First-principles data

[PBEsol on HSE06 geometries] MgO, oxygen divacancy (V_O–V_O), charge +1, spin 1/2, about D2h symmetry: spin population summed over all Mg atoms = 0.78 electrons, spin population summed over all O atoms = 0.22 electrons